{"formula": "CoNi2Pt3", "sg": "C2/m, No. 12", "xc": "MACE-MPA-0 (machine-learned potential)", "volume [Å³ per atom]": 13.5}
{"formula": "COTi4", "sg": "I41md, No. 109", "xc": "SevenNet-0 (machine-learned potential)", "volume [Å³ per atom]": 12.7}